monoclinic IrCdSr$_2$O$_6$ (P2$_1$/c) by r2SCAN meta-GGA => modulus of elasticity in shear 49 GPa, Young's modulus 130 GPa
hexagonal ScC$_6$As (P6$_3$mc) by r2SCAN meta-GGA => modulus of elasticity in shear 8 GPa, Young's modulus 22 GPa
rhombohedral Tc$_3$Mo$_3$InSe$_8$ (R3) by r2SCAN+rVV10 => modulus of elasticity in shear 37 GPa, Young's modulus 92 GPa
tetragonal Rh$_2$FeO$_4$ (I4$_1$/amd) by r2SCAN+U => modulus of elasticity in shear 52 GPa, Young's modulus 143 GPa
tetragonal Al$_2$BeSiO$_6$ (P4$_2$/nmc) by r2SCAN meta-GGA => modulus of elasticity in shear 150 GPa, Young's modulus 367 GPa
monoclinic WYLa$_2$O$_3$N$_3$ (P2$_1$) by r2SCAN meta-GGA => modulus of elasticity in shear 71 GPa, Young's modulus 185 GPa
rhombohedral AlYH$_6$ (R-3m) by r2SCAN meta-GGA => modulus of elasticity in shear 56 GPa, Young's modulus 135 GPa
1T-PdS$_2$ by r2SCAN meta-GGA => modulus of elasticity in shear 19 GPa, Young's modulus 48 GPa
monoclinic Mo$_2$V$_3$RbO$_{14}$ (Cm) by r2SCAN meta-GGA => modulus of elasticity in shear 22 GPa, Young's modulus 57 GPa
tetragonal ordered Tc$_2$Ge$_{0.5}$Si$_{0.5}$ (P4/mmm) by DFT (PBEsol) => modulus of elasticity in shear 123 GPa, Young's modulus 322 GPa
rhombohedral BiP (R3m) by r2SCAN+rVV10 => modulus of elasticity in shear 32 GPa, Young's modulus 80 GPa
scheelite-type ZrGeO$_4$ by r2SCAN meta-GGA => modulus of elasticity in shear 98 GPa, Young's modulus 256 GPa
rhombohedral Zr$_3$Mg$_2$H$_{10}$ (R-3m) by DFT (PBEsol) => modulus of elasticity in shear 41 GPa, Young's modulus 108 GPa
cubic RuTcSc$_2$ (Fm-3m) by r2SCAN meta-GGA => modulus of elasticity in shear 35 GPa, Young's modulus 96 GPa
Zr2O3 (P-4m2) by r2SCAN meta-GGA => modulus of elasticity in shear 128 GPa, Young's modulus 327 GPa
rhombohedral Sn$_{33}$AuBa$_3$ (R3m) by r2SCAN meta-GGA => modulus of elasticity in shear 14 GPa, Young's modulus 37 GPa